MoP3TaW [No. 38], P-site C (next to 4 Mo and 2 W), 16.7% C doping by r²SCAN+rVV10 → mean density of states in a window of roughly ±0.4 eV centred on EF 0.363 states/eV per atom